| crystal | symmetry | theory | ΔH_mix relative to LaSnO (P4/nmm) and LaPbO (P4/nmm) [meV atom⁻¹] |
|---|---|---|---|
| La2SnPbO2 | P4mm | DFT (r2SCAN) | 2.685 |